Simulation summary

hydrogenated amorphous carbon (a-C:H) with 36% H by PBEsol on r²SCAN+rVV10 cells (remark: the glass is a bond-switching model) → calculated band gap including tail states 2.22 eV